Computed values

β-Y2Si2O7, vanadium substituting for silicon, on 1 of 6 sublattice sites; DFT (PBEsol); theoretical ε(lowest unoccupied) − ε(highest occupied) 0.128 eV
ordered ZnS0.625Se0.125Te0.25 (P3m1); HISS; theoretical widest DOS gap near the Fermi level EF 1.613 eV; theoretical ε(lowest unoccupied) − ε(highest occupied) 1.613 eV
NbTi4Ge3 (I4/mcm); PET-MAD-S 1.6 (machine-learned potential); C44 38.33 GPa; Poisson's ratio (Voigt–Reuss–Hill average) 0.285; vL (polycrystal) 5.662 km s⁻¹; shear sound speed (polycrystalline) 3.105 km s⁻¹; Debye temperature ΘD from the average sound velocity 407.4 K
ordered Cs0.5K0.5ZnSb0.25P0.75 (Cm); PET-MAD-S 1.6 (machine-learned potential); formation energy -0.54 eV per atom
Nb2BaO6 (C2/m); HISS; average electron effective mass 1.05 m_e
SnBa2Te3 (C2/c); r2SCAN meta-GGA (remark: doubtful); average electron effective mass 0.30 m_e
AlNiCoFe (F-43m); vdW-DF-cx; density of states within about 0.4 eV of the Fermi energy 0.969 states/eV per atom; degree of spin polarisation around EF -57.82 %; maximum spin magnetic moment on a single atom 2.739 μB
SnPb5O8 (P2/m); r2SCAN meta-GGA; average electron effective mass 0.48 m_e